{"compound": "Li₄P₃", "space_group": "#62", "method": "DFT-r2SCAN", "interband ε2 (3 eV)": 4.6, "interband ε2 (5 eV)": 8.7}
{"compound": "Ca₂Mg₂As₃", "space_group": "#12", "method": "DFT-r2SCAN", "volume [Å³/atom]": 23.7}
{"compound": "HfRh2", "space_group": "Cmmm", "method": "DFT-r2SCAN", "states at the Fermi level [per eV per atom]": 0.58}
{"compound": "TiFe₆Ge₆", "space_group": "#191", "method": "DFT-r2SCAN", "resistivity times mean free path along worst axis [×10⁻¹⁶ Ω m²]": 213}
{"compound": "ScPd₃Sn", "space_group": "#63", "method": "DFT-r2SCAN", "mean Bader basin volume (Sc) [Å³]": 10.3, "mean Bader basin volume (Pd) [Å³]": 18.8, "mean Bader basin volume (Sn) [Å³]": 17.9}
{"compound": "FeIr₂", "space_group": "#12", "method": "DFT-r2SCAN", "magnetic moment [μB/atom]": 0.00}
{"compound": "Hf(HPO₃)₂", "space_group": "#147", "method": "r2SCAN+rVV10", "distance to the next valence band [eV]": 0.14}
{"compound": "Cs₂Mg(SeO₄)₂·6H₂O", "space_group": "#14", "method": "DFT-HSE06", "calculated least direct gap [eV]": 6.20, "calculated band gap with spin-orbit coupling [eV]": 6.19}
{"compound": "NiAgSn₆", "space_group": "#148", "method": "DFT-r2SCAN", "volume [Å³/atom]": 24.2}
{"compound": "YCo₄Si₂", "space_group": "#136", "method": "DFT-r2SCAN", "mean Bader basin volume (Y) [Å³]": 13.6, "mean Bader basin volume (Co) [Å³]": 12.4, "mean Bader basin volume (Si) [Å³]": 15.1}
{"compound": "RaBiO₃", "space_group": "#12", "method": "DFT-r2SCAN", "nearest neighbours (Bi–O) [Å]": 2.13, "nearest neighbours (Ra–O) [Å]": 2.89}
{"compound": "LaCuGe", "space_group": "#194", "method": "DFT-r2SCAN", "reflectance (450 nm) [%]": 40, "reflectance (550 nm) [%]": 41, "reflectance (633 nm) [%]": 45, "reflectance (650 nm) [%]": 46}
{"compound": "C₁₂H₁₂CdN₁₀O₂", "space_group": "#14", "method": "r2SCAN+rVV10", "hole density of states mass [m_e]": 5.1, "effective density of valence states at 300 K [per cm³]": 2.9e+20, "distance to the next valence band [eV]": 0.03}
{"compound": "FrHI₄", "space_group": "#2", "method": "r2SCAN+rVV10", "field gradient Vzz (Fr) [×10²¹ V/m²]": -4.49, "field gradient's asymmetry (Fr)": 0.44, "field gradient Vzz (H) [×10²¹ V/m²]": 1.01, "field gradient's asymmetry (H)": 0.03, "quadrupole coupling size (H) [MHz]": 0.070, "highest NQR line (H) [MHz]": 0.053}
{"compound": "Mg8Ir2Ga", "space_group": "C2/m", "method": "DFT-r2SCAN", "mean Bader charge (Mg) [e]": 1.48, "mean Bader charge (Ir) [e]": -4.52, "mean Bader charge (Ga) [e]": -2.81}
{"compound": "Sc₂NiIrIn₄", "space_group": "#38", "method": "DFT-r2SCAN", "elastic constant (C44) [GPa]": 33.6, "elastic constant (C55) [GPa]": 53.8, "elastic constant (C66) [GPa]": 77.2}
{"compound": "Ra2ZnN2", "space_group": "I4/mmm", "method": "DFT-r2SCAN", "mean Bader basin volume (Ra) [Å³]": 30.8, "mean Bader basin volume (Zn) [Å³]": 21.0, "mean Bader basin volume (N) [Å³]": 19.7}
{"compound": "Sr₂PtCu", "space_group": "#11", "method": "DFT-r2SCAN", "reflectance (450 nm) [%]": 41, "reflectance (550 nm) [%]": 46, "reflectance (633 nm) [%]": 50, "reflectance (650 nm) [%]": 49}
{"compound": "CrI₂·2H₂O", "space_group": "#12", "method": "r2SCAN+U+rVV10", "hole mass (at 2° from c) [m_e]": 0.49, "hole mass (at 2° from the normal to the bc plane) [m_e]": 5.6, "hole mass (along b) [m_e]": 20}
{"compound": "SrPd2Si2", "space_group": "I4/mmm", "method": "DFT-r2SCAN", "mean Bader charge (Sr) [e]": 1.39, "mean Bader charge (Pd) [e]": -0.75, "mean Bader charge (Si) [e]": 0.06}
{"compound": "Mg2Rh3Sb", "space_group": "Cmmm", "method": "DFT-r2SCAN", "unscreened plasma energy of free electrons [eV]": 3.95, "least unscreened plasma energy over polarisations [eV]": 3.05, "lowest plasmon [eV]": 17.61, "sunlight absorbed by an opaque piece [%]": 46, "daylight through a 10 nm film [%]": 28, "width of hyperbolic range [eV]": 0.00}
{"compound": "RbBiNb₂O₇", "space_group": "#26", "method": "DFT-r2SCAN", "mean Bader charge (Rb) [e]": 0.90, "mean Bader charge (Bi) [e]": 1.99, "mean Bader charge (Nb) [e]": 2.81, "mean Bader charge (O) [e]": -1.22}
{"compound": "Hf6O", "space_group": "P-31m", "method": "DFT-r2SCAN", "states at the Fermi level [per eV per atom]": 0.43}
{"compound": "LaRuSn₂", "space_group": "#63", "method": "DFT-r2SCAN", "mean interband ε2 from 800 to 2500 nm": 23}
{"compound": "Y₃CoC₄", "space_group": "#2", "method": "DFT-r2SCAN", "resistivity times mean free path along worst axis [×10⁻¹⁶ Ω m²]": 46.7}
{"compound": "Hf₂VGa₂", "space_group": "#127", "method": "DFT-r2SCAN", "electrons per atom (filled shells, Hf 5d)": 3.1, "band centre from the Fermi level (filled shells, Hf 5d) [eV]": -2.16, "electrons per atom (filled shells, V 3d)": 3.7, "band centre from the Fermi level (filled shells, V 3d) [eV]": -1.61, "electrons per atom (filled shells, Ga 4s)": 1.0, "band centre from the Fermi level (filled shells, Ga 4s) [eV]": -7.14}
{"compound": "NbRh2Pt", "space_group": "P4/mmm", "method": "DFT-r2SCAN", "absorption of a small sphere in water (400 to 700 nm) [μm²/μm³]": 6.0, "absorption of a small sphere in water (700 to 1350 nm) [μm²/μm³]": 2.4}
{"compound": "Sr3Sn2O7", "space_group": "I4/mmm", "method": "r2SCAN shifted to the HSE06 gap", "onset of direct absorption at 1 per μm [eV]": 4.44, "calculated onset above band gap [eV]": 0.54, "onset of direct absorption at 10 per μm [eV]": 5.21, "direct absorption at 589 nm [per μm]": 0.00, "efficiency of an ideal solar cell 0.5 μm thick by direct absorption [%]": 0.0}
{"compound": "KVTeO₆", "space_group": "#163", "method": "DFT-r2SCAN", "nearest neighbours (V–O) [Å]": 1.88, "nearest neighbours (Te–O) [Å]": 1.93, "nearest neighbours (K–O) [Å]": 2.76}
{"compound": "NaCu₂SnF₈", "space_group": "#65", "method": "DFT-r2SCAN", "states at Fermi level with spin-orbit coupling [per eV per atom]": 0.31}
{"compound": "Sr₂B₂O₅", "space_group": "#14", "method": "r2SCAN shifted to the HSE06 gap", "refractive index at 589 nm (at 34° from a)": 1.60, "refractive index at 589 nm (at 31° from c)": 1.67, "refractive index at 589 nm (along b)": 1.68}
{"compound": "C12H25Cl3CuN4", "space_group": "R3", "method": "r2SCAN+rVV10", "electrons per atom (filled shells, N 2p)": 3.2, "band centre from the valence band top (filled shells, N 2p) [eV]": -5.54, "electrons per atom (filled shells, H 1s)": 0.7, "band centre from the valence band top (filled shells, H 1s) [eV]": -5.74, "electrons per atom (filled shells, Cu 3d)": 9.4, "band centre from the valence band top (filled shells, Cu 3d) [eV]": -1.91}